Formula, Symmetry, System, Method, Remark, Result
amorphous InGaZnO_x (In/Ga/Zn molar ratio 2/1/1), -, "O atom (bonded to 1 In, 1 Ga and 1 Zn at 1.83 to 2.10 Å), defect-free, quenched sample 8", r²SCAN with semicore states, such values missed their lab check; a learned potential made the glass, C_Q(¹⁷O) 5.41 MHz
a-InZnO (In:Zn = 1:2), -, "O atom (bonded to 3 In and 1 Zn; 2.71 Å from the defect) at an O vacancy holding two H (charge +2; as one H on metal and a hydroxyl; the missing O was bonded to 1 In and 3 Zn; nearest metals Zn at 1.7 Å, In at 1.9 Å, Zn at 2.2 Å, Zn at 2.7 Å and In at 3.3 Å)", r2SCAN, "such values missed their lab check; a learned potential made the glass; the sign means little, as η is near 1", C_Q(¹⁷O) -2.66 MHz; asymmetry parameter η of the electric field gradient tensor 0.96
"Ge(110), with one H on each top Ge atom", -, "etch step (*Ge)(*GeH)2Ge• + CF4(g) → (*Ge)(*GeH)2GeF + CF3(g) (the dangling bond taking F from CF4), 1.36 nm² cell", rev-vdW-DF2//r²SCAN+rVV10, r2SCAN+rVV10 missed its lab check on barriers; semilocal DFT tends to lower or remove radicals' barriers, "activation energy from the adsorbed state 1.25 eV; transition state energy ETS referenced to the free reactants 1.13 eV; energy barrier for the back reaction from the adsorbed product complex 0.59 eV; largest forward energy span between any two states of the reaction profile, including desorption 1.25 eV"
CuAu-I ordered In0.5Ga0.5As, -, "substitutional tellurium impurity at the arsenic site next to the arsenic vacancy, In and Ga in alternate (001) planes (the real alloy is mostly random), charge 0", r2SCAN, -, net Bader charge of one arsenic atom located 5.0 Å from the centre of the defect -0.70 e; average partial charge from Bader analysis of 2 arsenic atoms 5.4 Å away from the defect center -0.68 e; average partial charge from Bader analysis of 2 arsenic atoms 5.6 Å away from the defect center -0.68 e
alpha-aluminum(III) oxide, #167, "interstitial aluminum, net spin 0 μB at charge +1 and 1 μB at charge 0, in a metastable form at charge +1", r2SCAN, a lower electronic state was found; such energies were too low in their lab check, vertical photoionisation energy for electron release from charge state 0 3.18 eV; vertical emission energy for radiative capture of a hole by the defect in charge state 0 3.97 eV
2H-tungsten(IV) selenide, -, "substitutional oxygen impurity at the selenium site next to the tungsten vacancy, 2H polytype, at the measured lattice, charge -3, Cs symmetry, local vibrational mode: the 3rd highest of 4", RPBE, may lie within the host's longitudinal optical band, harm. freq. 309 1/cm
"WS2 multilayer (6 layers, AbA/BcB/AbA/BcB/CaC/BcB stacking, bottom to top)", -, "sites lettered from the bottom, anions in capitals", HSE06 on r²SCAN+rVV10 geometries, not checked against measurements, wavefunction weight on layer 6 from the bottom at the valence band edge Ev 7 %; K-valley conduction band edge Ec relative to the vacuum level on the upper side -3.854 eV; wavefunction weight on layer 1 from the bottom at the conduction band edge Ec 0.00 %; wavefunction weight on layer 2 from the bottom at the conduction band edge Ec 0.00 %; wavefunction weight on layer 3 from the bottom at the conduction band edge Ec 100 %; wavefunction weight on layer 4 from the bottom at the conduction band edge Ec 0.00 %
"SiHCH3(ads) → SiCH3(ads) + H(ads) on C54-TiSi2(131) (Si/Ti termination, a < b < c)", -, -, harmonic transition-state theory on optB88-vdW//rev-vdW-DF2, the same calculation in rev-vdW-DF2 missed its lab check on barriers, "log10 of the forward rate coefficient in s⁻¹ at 200 °C 10.0; log10 of the forward rate coefficient in s⁻¹ at 300 °C 10.6; log10 of the forward rate coefficient in s⁻¹ at 400 °C 11.0; log10(k_rev/s⁻¹) at 300 °C, per site at unit coverages 10.9"
amorphous InGaZnO4 (a-InGaZnO4), -, metal with a share of the trapped electrons at an O vacancy holding one H (charge -1; with two electrons trapped on metals), HSE06 on r²SCAN geometries, "such values missed their lab check, which had only other elements; a learned potential made the glass; most sites may ionize in a larger cell; some sites aren't minima in HSE06; some sites include a lasting rearrangement of the glass; most sites are probably less stable than at charge +1", mean abs(C_Q) of ¹¹⁵In over 50 sites where the atom is In 293 MHz; smallest absolute ¹¹⁵In quadrupole coupling constant C_Q among 50 sites where the atom is In 83 MHz; largest absolute ¹¹⁵In quadrupole coupling constant C_Q among 50 sites where the atom is In 548 MHz; 1σ width of the distribution of indium-115 quadrupolar coupling (C_Q) magnitudes over 50 In sites 105 MHz; mean absolute ¹¹⁵In NQCC (C_Q) for the 14 sites with 3 O in the first coordination shell 369 MHz; mean absolute ¹¹⁵In NQCC (C_Q) for the 22 sites with 4 O in the first coordination shell 268 MHz
"hydroxylated α-cristobalite SiO2(101) (single silanols, 4.9 OH/nm²)", -, "band of the bend of OH bonded to Si (mixed with the Si-O stretch of OH bonded to Si; motion of the slab's own bonds; one mode per cell) at the reacting site before the step O-H* + Ir(EtCp)(cod) → O-Ir(cod)* + EtCpH (cod = 1,5-cyclooctadiene), 1.6 nm² cell", r²SCAN+rVV10, not checked against measurements, absolute IR intensity A per cell (E-field perpendicular to the surface) 2.2 km/mol
CoCl on Al/Co-terminated CoAl(110) at an initial Al adatom coverage of 14.3 × 10¹⁴ cm⁻², -, 0.91 nm² cell, RPBE//rev-vdW-DF2, the same calculation in rev-vdW-DF2 missed its lab check on clean surfaces; the surface itself rearranges; an adsorbed state may be short-lived; the program warned about an electronic state, change in adsorption energy relative to the clean surface (positive = weaker binding) -0.39 eV
a-InZnO (In:Zn = 2:1), -, "In atom (bonded to 5 O at 2.09 to 2.18 Å), defect-free, quenched sample 3", r²SCAN with semicore states, "such values missed their lab check, which had only other elements; a learned potential made the glass", ¹¹⁵In NQCC (C_Q) -153 MHz
one Au adatom at the triangular-microfaceted B step of the Rh(111) surface, -, -, r²SCAN+rVV10, this method missed its lab check on metal adatoms; the slab's magnetism may be an artefact, "E_ads at the step foot (vs. free atom, negative = bound) -4.116 eV"
bixbyite diindium trioxide, #206, "substitutional sodium impurity at the indium site, C2-symmetric In site, charge -2, no free-carrier scattering, 1e20 defects/cm³", HSE06 (partly with r²SCAN force constants) + T-matrix and Boltzmann transport, the same calculation in r2SCAN missed its lab check on dopants that give free carriers; the defect's scattering is probably a little low; the change in the bonds probably reaches beyond the atoms calculated, "κL (300 K, boundary MFP 20 nm) 3.53 W/(m K); κL (300 K, boundary MFP 100 nm) 5.74 W/(m K); κL (300 K, boundary MFP 1000 nm) 9.45 W/(m K)"
HF attack on a Si(OH)3-OSi(OH)3 cluster representing SiO2 with Si–O bond rupture in aqueous medium, -, "no further explicit waters, etchant at 1 mol/L, associative path", DLPNO-CCSD(T)/CBS//B3LYP-D4 plus ωB97M-V/SMD solvation, this method missed its lab check, Gibbs free energy of activation ΔG‡ at 25 °C for the greatest climb from the reactants or any previously reached minimum 102.6 kJ mol⁻¹; log10 of the Eyring rate constant per bond (s⁻¹) at 25 °C and 1 M etchant -5.2
ordered Sc0.125Al0.875N, #8, "chlorine at an interstitial site, an ordered alloy", r2SCAN, -, QTAIM charge of the Cl atom with the defect in the +1 charge state -0.34 e
"MFM capacitor at V = 0 (film: Pca21 Hf0.5Zr0.5O2 (001), both electrodes: TiN (111) with Ti termination)", -, "8 cation planes thick, ordered alloy, rock-salt TiN strained to fit the film, single domain, polarization counted from cubic fluorite, with Ga in place of all the outermost cations and 1/2 O removed for each outermost cation at its top interface, polarized away from the top interface, at the interface that the polarization points toward", r²SCAN+rVV10, not checked against measurements; an interface reacted; the film became distorted at an interface; the film reconstructed here, "d_int (last cation plane of the film to first plane of the electrode) 2.66 Å; first-layer buckling of the electrode 0.17 Å; Q_Bader/A of the electrode's nearer half 6.00 e/nm²; avg. Bader charge, outermost film O -1.42 e; max. height of film O above the film's terminating cation layer 1.57 Å"
TiN(111) with a full NH adlayer extending the nitrogen sublattice, -, "Al atom (bonded to 2 C and Cl, and to N of the surface) of intact adsorbed AlMe2Cl, coverage 1.08 per nm²", r²SCAN+rVV10, an idealized termination; a bond of the surface opens, internuclear distance of the aluminum-carbon bond 1.99 Å; internuclear distance of the aluminum-chlorine bond 2.25 Å; Al(adsorbate)-N(surface) bond distance 1.93 Å; height relative to the topmost heavy atom of the surface before adsorption 2.0 Å
nitrogen on the oxygen site near the interface of a-Al2O3 on a-In3GaZn2O8, -, "6.9 Å into the amorphous In3GaZn2O8 from interface 1, at a site bonded to 1 Ga + 1 In + 2 Zn", r2SCAN, one site in one model; a metastable level in HSE06; the glass itself may hold the carrier; includes a wider rearrangement of the stack; not converged with the cell's size; the same calculation in HSE06 missed its lab check, (+3/+2) charge transition level above the a-In3GaZn2O8 VBM 0.94 eV; (+2/+1) charge transition level above the a-In3GaZn2O8 VBM 1.05 eV; (+1/0) charge transition level above the a-In3GaZn2O8 VBM 0.85 eV
ferroelectric lithium metatantalate, #161, substitutional lead impurity at the lithium site, r²SCAN with HSE06 band edges, "spin-orbit coupling matters here, and is left out; the host's gap is unsure", (+/3+) level relative to the valence band maximum 2.49 eV; (+/3+) level's depth below the conduction band minimum 2.95 eV
ferroelectric Pca2_1 HfO2(111) film sandwiched between Ru(0001) electrodes under short-circuit conditions, -, "6 cation planes thick, hcp Ru strained to fit the film, abrupt single-domain model, polarization counted from cubic fluorite, with 1/2 O added for each outermost cation at its top interface, polarized away from the top interface", LDA on r²SCAN+rVV10 geometries, not checked against measurements, top-interface n-type SBH change from its stoichiometric value 0.48 eV
amorphous InGaZnO_x (In/Ga/Zn molar ratio 3/2/1), -, "O atom (bonded to 2 Ga and 1 Zn; 3.80 Å from the defect) at interstitial H (charge -1; as H on metal; nearest metals In at 1.8 Å, In at 1.9 Å, In at 2.7 Å, In at 3.0 Å and Zn at 3.2 Å)", HSE06 on r²SCAN geometries, such values missed their lab check; a learned potential made the glass; usually not the lowest form at this charge, C_Q(¹⁷O) 5.62 MHz
amorphous InGaZnO_x (In/Ga/Zn molar ratio 1/2/1), -, "Ga atom (bonded to 6 O; to 4 O without the defect; 3.70 Å from the defect) at interstitial H (charge -1; as H on metal; nearest metals Ga at 1.6 Å, Zn at 2.2 Å, Zn at 2.6 Å, Ga at 3.1 Å and Ga at 3.2 Å)", r2SCAN, such values missed their lab check; a learned potential made the glass; usually not the lowest form at this charge; includes a lasting rearrangement of the glass, ⁷¹Ga quadrupole coupling constant (C_Q) -29.7 MHz; asymmetry parameter η of the electric field gradient tensor 0.31
OH⁻-mediated Si–N bond breaking in the SiF3-NHSiH3 cluster model of silicon nitride in water, -, "no further explicit waters, etchant at 1 mol/L, associative path", DLPNO-CCSD(T)/CBS//B3LYP-D4 plus ωB97M-V/SMD solvation, this method missed its lab check; the change with temperature is unreliable; with so few waters the barrier may be far off; ωB97M-V's Si-N barriers are far below those from measured etch rates, log10 of the Eyring rate constant per bond (s⁻¹) at 80 °C and 1 M etchant -4.8